First-principles data

When RbY2Au4 (space group I4/mmm, tetragonal) is calculated with r2SCAN meta-GGA, the mean atomic volume is 25 Å³ per atom.
When Zn16Ge7Te32 (space group P-42m) (no spin) is calculated with r2SCAN+rVV10, the mean atomic volume is 31 Å³ per atom.
When Sc2SiS (space group P63/mmc) is calculated with DFT (PBEsol), the mean atomic volume is 19 Å³ per atom.
We ran r2SCAN meta-GGA on Ba7Sr6Hg(O2)14 (space group P-1) and found that its mean atomic volume is 16 Å³ per atom.
When In3Al7Sb10 (space group Cm) is calculated with r2SCAN+rVV10, the mean atomic volume is 31 Å³ per atom.
We ran r2SCAN+rVV10 on Zr3Ti3ZnSb (space group R3, rhombohedral) and found that its mean atomic volume is 19 Å³ per atom.
We ran HSE06+D3 on ZnI2 (space group Ibam, orthorhombic) and found that its mean atomic volume is 36 Å³ per atom.
We ran HSE06 hybrid DFT on LiZnCl3 (space group R-3, rhombohedral) and found that its mean atomic volume is 20 Å³ per atom.
When Ba4Ta6O13 (space group I4/mmm, tetragonal) is calculated with r2SCAN meta-GGA, the mean atomic volume is 14 Å³ per atom.
When OsSi22O44(PO4) (space group C2, monoclinic) is calculated with r2SCAN meta-GGA, the mean atomic volume is 13 Å³ per atom.
When Sr2Ac4O5S3 (space group R-3m, rhombohedral) is calculated with r2SCAN meta-GGA, the mean atomic volume is 22 Å³ per atom.
We ran r2SCAN meta-GGA on RbCeSnSe4 (space group P4/nbm, tetragonal) and found that its mean atomic volume is 32 Å³ per atom.